gamma-pentaniobium trisilicide; rev-vdW-DF2; mean density of states in a window of roughly ±0.4 eV centred on EF 0.712 states/eV per atom
NbPt2 (I4/mmm), (110) surface, 11.9 Å film; PBEsol; surface energy γ 1.91 J/m2